{"formula": "amorphous SiO₂-Al₂O₃-P₂O₅ (20.3 mol% Al₂O₃ and 6.3 mol% P₂O₅, balance SiO₂)", "xc": "r2SCAN", "remark": "a learned potential made the glass", "static relative permittivity εr": 4.76}
{"formula": "amorphous La₀.₈₆Al₀.₁₄O₁.₅", "xc": "r2SCAN", "remark": "a learned potential made the glass", "static relative permittivity εr": 24.4}
{"formula": "amorphous Si₀.₇₅Al₀.₁₉B₀.₀₆OxNy (N/(N+O) = 0.22)", "xc": "r2SCAN", "remark": "a learned potential made the glass", "static relative permittivity εr": 5.00}
{"formula": "amorphous Al₀.₃₇Si₀.₃₇Zr₀.₁₅B₀.₁₁OxNy (N/(N+O) = 0.33)", "xc": "r2SCAN", "remark": "a learned potential made the glass", "static relative permittivity εr": 8.94}
{"formula": "amorphous Si₀.₆₄Al₀.₁₆B₀.₁Ca₀.₁OxNy (N/(N+O) = 0.28)", "xc": "r2SCAN", "remark": "a learned potential made the glass", "static relative permittivity εr": 7.40}
{"formula": "amorphous P₂O₅/B₂O₃/Y₂O₃-doped SiO₂ (5.7 mol% P₂O₅, 5.1 mol% B₂O₃ and 3.4 mol% Y₂O₃)", "xc": "r2SCAN", "remark": "a learned potential made the glass", "static relative permittivity εr": 4.46}
{"formula": "amorphous Hf68Zr17Al10Si5 oxynitride with 20% N", "xc": "r2SCAN", "remark": "a learned potential made the glass", "static relative permittivity εr": 19.9}
{"formula": "amorphous Ta₂O₅-doped TeO₂ (23.5 mol% Ta₂O₅)", "xc": "r2SCAN", "remark": "a learned potential made the glass", "static relative permittivity εr": 21.7}
{"formula": "amorphous Ga₁₀Ge₃₂Se₅₈", "xc": "r2SCAN", "remark": "a learned potential made the glass", "static relative permittivity εr": 14.6}
{"formula": "amorphous SnO₂-Al₂O₃-In₂O₃ (24.3 mol% Al₂O₃ and 14.6 mol% In₂O₃, balance SnO₂)", "xc": "r2SCAN", "remark": "a learned potential made the glass", "static relative permittivity εr": 12.4}
{"formula": "amorphous HfO₂-Al₂O₃-Ta₂O₅ (19.2 mol% Al₂O₃ and 13.2 mol% Ta₂O₅, balance HfO₂)", "xc": "r2SCAN", "remark": "a learned potential made the glass", "static relative permittivity εr": 14.2}
{"formula": "amorphous In16Sb11Se73", "xc": "r2SCAN", "remark": "a learned potential made the glass", "static relative permittivity εr": 19.4}